Compound, Space group, Theory, Total magnetic moment per atom [μB per atom]
Zr2Te3I, P21/m, r2SCAN+rVV10, 0.00
FeRhAs, Pnma, PBE, 0.74
Cl3 Cr1 K1, "Cc, #9", r2SCAN+U+rVV10, 0.00
Br1 Cl1 Pt1, "P21, #4", r2SCAN+rVV10, 0.00
cesium pentafluoroaluminate, "P4/mmm, #123", PBEsol, 0.00
LiAlO2, R3m, PBE, 0.00
manganese monoxide, "P1, #1", r2SCAN+U, 0.28
Cl6 Mo1 Sn1, "P2, #3", r2SCAN+U+rVV10, 0.00
LiBC2O6, C2, r2SCAN+D4, 0.00
F7 N1 Si1, "R3m, #160", r2SCAN+rVV10, 0.00
Ir1 Li1 O4 Si1, "Imma, #74", r2SCAN, 0.00
Cd1 F5 Rb3, "P4/mmm, #123", r2SCAN, 0.00
P3 Ru1 Si1, "P-1, #2", r2SCAN, 0.00
Br1 F5 Ir1, "P-1, #2", r2SCAN, 0.00
CsNa2Br3, Immm, r2SCAN+rVV10, 0.00
Mg1 Ni6 O7, "R-3, #148", r2SCAN+rVV10, 0.00